Crystal & Symmetry & Theory & Volume [Å³/atom] \\
\hline
LaO₆PoRh & P312 & GGA-PBEsol & 14.3 \\